Computed values

With PBE0-D3(BJ)//ωB97X-D3(BJ), we obtain for the ZrFCl + F channel of gas-phase ZrF2Cl dissociation (remark: not checked against measurements) a bond strength (BDE, 0 K) of 6.74 eV. Calculations on a Zn atom (bonded to 4 O; 2.49 Å from the defect) at interstitial H (charge -1; as H on metal; nearest metals In at 1.9 Å, In at 2.0 Å, Zn at 2.5 Å, Ga at 2.7 Å and Zn at 3.1 Å) in amorphous multicomponent oxide with In, Ga and Zn cations in a mole ratio of 2:2:1 with HSE06 on r²SCAN geometries (remark: such values missed their lab check; a learned potential made the glass; usually not the lowest form at this charge; includes a lasting rearrangement of the glass) yield a ⁶⁷Zn NQCC (C_Q) of -26.1 MHz. Calculations on gaseous Co(OMe) (name: methoxocobalt) with B2GP-PLYP-D3(BJ)//ωB97X-D3(BJ) (remark: not checked against measurements) yield an E(neutral) − E(anion) at the anion's equilibrium geometry of 1.40 eV. With r²SCAN, we obtain for an interstitial C atom (C_i) in wurtzite aluminum nitride (net magnetization 1 μB (q = -1), 0 μB (q = -2), metastable geometry for q = -2) (remark: such values missed their lab check) a Franck–Condon energy EFC in final charge state -1, from the ground-state geometry of initial charge state -2 of 0.96 eV, a SHR in charge state -1, from the geometry of charge state -2 of 26, an effective harmonic phonon energy of the q = -1 potential energy curve in the -1/-2 configuration coordinate diagram of 32 meV, a Franck–Condon energy EFC in final charge state -2, from the ground-state geometry of initial charge state -1 of 1.04 eV, a SHR in charge state -2, from the geometry of charge state -1 of 17 and an effective harmonic phonon energy of the q = -2 potential energy curve in the -1/-2 configuration coordinate diagram of 57 meV. Calculations on an interstitial C solute at the symmetric Σ5 (210) grain boundary with tilt axis [001] in CsCl-structure RuAl (0.84 solute atoms/nm²) with PBEsol + Landauer transport (remark: the same calculation in r2SCAN missed its lab check on pure metals' clean boundaries; may not be converged) yield a solute contribution to the specific grain boundary resistance of 0.14 fΩ m², an areal resistance of 1.84 fΩ m², an average electron reflection coefficient of 71.1 % and an area-normalized Landauer conductance of 0.3869 ×10¹⁵ S/m². Calculations on the aqueous cleavage of the Si-O bond of Si(CH3)3-OSi(OH)3 (a cluster model of a silylated oxide or low-k film) by water (+3 explicit H2O, pure H2O, direct, no adduct) with r²SCAN-D4/SMD//B3LYP-D4 (remark: this method missed its lab check) yield a G_rel of the reactant complex (RC) at 25 °C, with the infinitely separated reactants set to zero of 2.6 kJ/mol, a free energy of activation (ΔG‡) measured from the separate reactants for replacing one Si-O bond by a new Si-O bond with 3 hydrogen transfers at 25 °C of 146.2 kJ/mol and a Gibbs free energy change from the separated reactants to the product complex at 25 °C of 17.8 kJ/mol. With scalar-relativistic Hartree-Fock, we obtain for a neutral Ga atom interacting with a neutral Sb atom in vacuum (lowest electronic state found, relative to the separated-atom limit) (remark: not checked against measurements) an interaction energy at a separation of 0.3 Å of 9621.0 eV, an interaction energy at a separation of 0.35 Å of 6471.6 eV, an interaction energy at a separation of 0.4 Å of 4566.9 eV, an interaction energy at a separation of 0.45 Å of 3238.2 eV, an interaction energy at a separation of 0.5 Å of 2307.7 eV and an interaction energy at a separation of 0.6 Å of 1268.4 eV. Calculations on the gas-phase reaction SF3 → SF2 + F with a collision-limit estimate on r²SCAN-D4//PBE0-D3(BJ) (remark: not checked against measurements) yield a log10 of an upper bound on the high-pressure rate constant in s⁻¹ at 200 °C of -14.6, a log10 of an upper bound on the high-pressure rate constant in s⁻¹ at 300 °C of -9.3 and a log10 of an upper bound on the high-pressure rate constant in s⁻¹ at 400 °C of -5.5. With transition-state theory on HSE06-D3(BJ)//r²SCAN+rVV10, we obtain for the reaction [C4H9S]* + MoCl5 → Cl* + [C4H9S]MoCl4 at a full inhibitor layer of butanethiol (bound by BuSH → C4H9S* + H*; 0.7 per nm²) on a-SiO2 in the dried state (surface concentration of free OH: 1.4/nm²) with Si sites that are strained and exposed (1.45 nm² supercell, gas pressure 10 Pa) (remark: not checked against measurements; an unconfirmed saddle; one patch of a glass that a learned potential made; the slab has a lower form; with estimated vibrations) an activation energy for reaction out of the adsorbed state from the Arrhenius equation at 400 °C of 1.00 eV, a log10 of the forward rate constant from the adsorbed state (s⁻¹) at 400 °C of 5.7, a log10 of the rate constant of the reverse reaction in s⁻¹ at 400 °C of 5.2 and a log10 of the reactive uptake coefficient at 400 °C of -5.5. With RPBE//rev-vdW-DF2, we obtain for the surface reaction CHC_ads → C2_ads + H_ads on CoSi(100), Co/Si termination an activation barrier relative to the adsorbed reactant of 1.08 eV. Calculations on an O atom (bonded to 1 In, 1 Ga and 1 Zn; 3.32 Å from the defect) at interstitial H (charge +1; as a hydroxyl; nearest metals Ga at 2.3 Å, Zn at 2.4 Å, Ga at 2.5 Å, Zn at 2.7 Å and Ga at 2.9 Å) in amorphous multicomponent oxide with In, Ga and Zn cations in a mole ratio of 1:2:1 with LAK on r²SCAN geometries (remark: such values missed their lab check; a learned potential made the glass) yield a ¹⁷O quadrupole coupling constant (C_Q) of 4.19 MHz. With PBE0-D3(BJ)//ωB97X-D3(BJ), we obtain for the ionizing collision of an electron with a free BaF2 molecule producing BaF + F⁺ + 2e (remark: not checked against measurements) a minimum energy thermochemically required for the reaction at 0 K of 23.33 eV. With PBE0-D3(BJ)/SMD//B3LYP-D4 with 12 explicit outer waters, we obtain for [Pb(NH3)(H2O)5]²⁺ + NH3 = [Pb(NH3)2(H2O)2]²⁺ + 3 H2O (aqueous) (remark: the same calculation in ωB97M-V/SMD missed its lab check; the method's mean absolute error on like measurements is 2.2 log units) a log10 of the complex formation constant at 25 °C of 2.2. With transition-state theory on r²SCAN+rVV10, we obtain for the reaction [C4H9S]* + Mo(MeCp)(CO)2(NO) → [C4H9S]Mo(MeCp)(CO)(NO)* + CO (Mo(MeCp)(CO)2(NO) = dicarbonyl(methylcyclopentadienyl)(nitrosyl)molybdenum) at a full inhibitor layer of butanethiol (bound by BuSH → C4H9S* + ½ H2; 5.9 per nm²), less one molecule per cell, on clean molybdenum (110) surface (1.54 nm² supercell, gas pressure 10 Pa) (remark: not checked against measurements; from a constrained structure, not a true saddle; the top may be a constrained point on the way into the layer; with estimated vibrations) a log10 of the prefactor of the reaction from the adsorbed state in s⁻¹ at 250 °C of 12.1 and a log10 of the forward rate constant from the adsorbed state (s⁻¹) at 250 °C of -8.5. With PBEsol on rescaled r²SCAN geometries, we obtain for an interstitial Ar atom (Ar_i) in nickel monoaluminide (Pm-3m) (most favorable site, Ar coordination: 4 Ni + 2 Al, reference state: Ar(g)) (remark: not checked against measurements; the small cell strains the interstitial, raising its energy) an E_sol (no ZPE) of 10.91 eV and a solution energy E_sol with r²SCAN ZPE of 10.96 eV. With r²SCAN+rVV10//rev-vdW-DF2, we obtain for the (110) surface of NiSi (Pnma) (outer planes as cut: Si/Ni2/Si/Si at depths of 0.0/0.5/1.0/1.4 Å, axes: 5.2 × 3.4 × 5.6 Å) (remark: not checked against measurements) a surface formation energy of 2.25 J/m². Calculations on Ti(CH3)Cl2* → TiCl2* + CH3* on Al-terminated Al3Ti(110) with harmonic transition-state theory on optB88-vdW//rev-vdW-DF2 (remark: the same calculation in rev-vdW-DF2 missed its lab check on barriers) yield a log10 of the rate constant of the forward reaction in s⁻¹ at 200 °C of 8.2, a log10 of the rate constant of the forward reaction in s⁻¹ at 300 °C of 9.1, a log10 of the rate constant of the forward reaction in s⁻¹ at 400 °C of 9.8 and a common logarithm of the rate constant of the back reaction in s⁻¹ per site, at 300 °C and unit coverages of 9.5. Calculations on the reaction Si-H + HF → Si-F + H2 of one molecule with one Si-H bond in hydrogenated amorphous silicon, with 10% H (modelled as H12Si108) (at one 1.5 Å bond picked for a low product, with the attacked Si bonded to 1 H and 3 Si, and the leaving H to 1 Si) with r²SCAN on r²SCAN+rVV10 geometries (remark: barely checked against measurements; a learned potential made the glass; some cells of the glass have a lower form; probably about 0.2 eV too low, to judge by coupled cluster on molecules) yield a transition-state energy relative to the gas-phase molecule and pristine glass of 1.23 eV. With rev-vdW-DF2 with HSE06 band edges, we obtain for Li incorporated on the Ge sublattice (LiGe) in orthorhombic germanium selenide (chemical potentials referenced to the elemental phases) (remark: not checked against measurements) a defect formation enthalpy with the Fermi energy at midgap of -1.34 eV and a stable charge state q at midgap EF of -1 e. Calculations on Rh incorporated on the Si sublattice (RhSi) in 4H-silicon carbide (4H phase, 1×10²⁰ cm⁻³ defects on Si h sites, charge state +1, without free-carrier scattering) with PBEsol (partly with r²SCAN force constants) + T-matrix and Boltzmann transport (remark: the same calculation in r2SCAN missed its lab check on dopants that give free carriers; from a small supercell, whose images affect the defect strongly) yield an average inverse relaxation time for phonon-defect scattering at 2 THz (mass term only) of 0.74 ns⁻¹, an average inverse relaxation time for phonon-defect scattering at 3 THz (mass term only) of 5.5 ns⁻¹, an average inverse relaxation time for phonon-defect scattering at 4 THz (mass term only) of 36 ns⁻¹, an average inverse relaxation time for phonon-defect scattering at 6 THz (mass term only) of 300 ns⁻¹, an average inverse relaxation time for phonon-defect scattering at 8 THz (mass term only) of 75 ns⁻¹ and an average inverse relaxation time for phonon-defect scattering at 12 THz (mass term only) of 60 ns⁻¹. Calculations on the reaction Ru(acac)2(CO)2 → C12H13O6Ru* + H* (by C-H scission; Ru(acac)2(CO)2 = bis(acetylacetonato)dicarbonylruthenium) on bare W(110) (1.48 nm² cell) with rev-vdW-DF2//r²SCAN+rVV10 (remark: r2SCAN+rVV10 missed its lab check on barriers; a lower path may exist; crowded by its periodic images; the adsorbed molecule has a nearly broken bond) yield an activation barrier relative to the adsorbed state of 1.52 eV. Calculations on a Si atom (in Cl2HSi; bonded to H and 2 Cl, and to O of the surface) of reacted SiHCl3 (split into Cl2HSi (on O and Zn) and Cl (on Ga)) on bare amorphous InGaZnO4 substrate (adsorption density 0.86 nm⁻²) with PBEsol ΔSCF on r²SCAN+rVV10 geometries (remark: not checked against measurements; one small patch, and a learned potential made the glass; other products may be lower) yield a shift in silicon 2p3/2 binding energy from that of silicon bonded to H and 3 Cl in SiHCl3 vapour of -0.97 eV. With r²SCAN+rVV10, we obtain for RuO4 on the bare ruthenium (0001) surface (intact molecule, surface coverage 0.99 nm^-2) (remark: this method missed its lab check; partly dissociated, with a bond stretched by over 18%; at best metastable, as a reacted form is lower in r2SCAN+rVV10) an adsorption energy (negative if bound) of -5.27 eV. With PBEsol, we obtain for C at the Σ13 (431)[-111] symmetric tilt grain boundary in fcc Cu (1.02 solute atoms per nm²) (remark: the same calculation in r2SCAN missed its lab check) an energy change on moving the solute from its most stable bulk Cu site to the most stable segregation site (negative if bound) of -0.87 eV.